Simulation summary

Calculations on GaIn6Mg2 (No. 12) with DFT-r2SCAN yield an ε″ (interband, 3 eV) of 4.5 and an ε″ (interband, 5 eV) of 0.94.
With DFT-r2SCAN, we obtain for SnZn3Mg2 (No. 194) an ε″ (interband, 0.5 eV) of 42, an ε″ (interband, 0.75 eV) of 48, an ε″ (interband, 1 eV) of 31, an ε″ (interband, 1.25 eV) of 36, an ε″ (interband, 1.5 eV) of 40 and an ε″ (interband, 2 eV) of 33.
Calculations on Cu8ZnGe2 (Immm) with DFT-r2SCAN yield an ε″ (interband, 3 eV) of 9.9 and an ε″ (interband, 5 eV) of 7.2.
With DFT-r2SCAN, we obtain for ZnIrNb (No. 63) an ε″ (interband, 0.5 eV) of 27, an ε″ (interband, 0.75 eV) of 30, an ε″ (interband, 1 eV) of 30, an ε″ (interband, 1.25 eV) of 25, an ε″ (interband, 1.5 eV) of 25 and an ε″ (interband, 2 eV) of 22.